Simulation summary

crystal  space group  theory  cell length a [Å]  c [Å]
Cd1 Sn1 Te2  R-3m, no. 166  GGA-PBEsol  4.365  21.05